{"compound": "RuInSn", "space_group": "#127", "method": "GGA-PBEsol", "DOS within ~0.4 eV of E_F [states/eV per atom]": 0.582}
{"compound": "Fe7Co", "space_group": "#139", "method": "GGA-PBEsol", "DOS within ~0.4 eV of E_F [states/eV per atom]": 0.872, "near-E_F spin polarization [%]": 22.37, "largest local magnetic moment (spin contribution) [μ_B]": 2.395}
{"compound": "AuCu2In4", "space_group": "#2", "method": "LDA", "DOS within ~0.4 eV of E_F [states/eV per atom]": 0.362}
{"compound": "TiS", "space_group": "P63/mmc", "system": "Se substituting for S, 4.17% Se", "method": "HSE12", "DOS within ~0.4 eV of E_F [states/eV per atom]": 0.315}
{"compound": "MnFe2Pt2Ni5", "space_group": "#12", "system": "neutral Pt vacancy, supercell of 30 atoms", "method": "WC", "DOS within ~0.4 eV of E_F [states/eV per atom]": 0.883, "near-E_F spin polarization [%]": -44.24, "cell spin magnetic moment [μ_B]": 40.22, "largest local magnetic moment (spin contribution) [μ_B]": 3.528}
{"compound": "CoNi2Sb", "space_group": "#123", "system": "neutral Co vacancy, supercell of 32 atoms", "method": "GGA-PBEsol", "DOS within ~0.4 eV of E_F [states/eV per atom]": 0.888}
{"compound": "Hf4CoAg", "space_group": "#123", "system": "substitutional Cd on the Ag site, 1 of 4 replaced", "method": "optPBE-vdW", "DOS within ~0.4 eV of E_F [states/eV per atom]": 0.694, "near-E_F spin polarization [%]": -6.00, "cell spin magnetic moment [μ_B]": 1.873, "largest local magnetic moment (spin contribution) [μ_B]": 0.617}
{"compound": "Ti3Si5Ge", "space_group": "#5", "method": "HSE", "DOS within ~0.4 eV of E_F [states/eV per atom]": 0.315, "ΔH_mix relative to TiSi2 (P6222) and TiGe2 (P6222) [meV atom⁻¹]": 11.15}